{"compound": "Q³ α-cristobalite SiO2(101) surface (4.9 SiOH nm⁻²)", "system": "band of the antisymmetric C-H stretch of CH3 bonded to N (the lower in wavenumber of 2 such; 7 modes per cell) at the reacting site after the step O-H* + Mo(NMe2)4 → O-Mo(NMe2)3* + HNMe2, lateral cell size 1.6 nm²", "method": "DFT-PBEsol", "remark": "not checked against measurements; the product may have lower forms", "out-of-plane IR intensity per cell [km/mol]": 49}